Simulation summary

According to r2SCAN molecular dynamics, the recoil ejection of Cl from the surface of aminated monoclinic HfO2(001), with 3.8 bridging NH2 and 3.8 bridging OH per nm², then modified (added HCl: 1.9 per nm²) (Cl atom 0.96 Å below the topmost atom, with 2 Cl-Hf bonds to the surface, recoil along the outward surface normal, 1.06 nm² cell, 0 K) (remark: not checked against measurements; it probably comes clear as an ion, and the cost of making it neutral is counted) has an estimated residual outward kinetic energy of Cl after escape, for a recoil energy of 6.975 eV of 0.01 eV.
At the r2SCAN molecular dynamics level, the recoil ejection of Cl from the surface of initially adsorbate-free Mo(110) slab with Cl added at an areal density of 4.8 nm⁻² (Cl atom 0.01 Å below the topmost atom, with 3 Cl-Mo bonds to the surface, recoil along the outward surface normal, 0.84 nm² cell, 0 K) (remark: not checked against measurements) shows an estimated residual outward kinetic energy of Cl after escape, for a recoil energy of 4.749 eV of 0.15 eV and an estimated residual outward kinetic energy of Cl after escape, for a recoil energy of 6.587 eV of 2.02 eV.